LiNiRhTa (space group I-4m2, #119) | HSE06 (remark: without LO-TO splitting) | maximum zone-center phonon frequency (no LO-TO splitting) 496 cm-1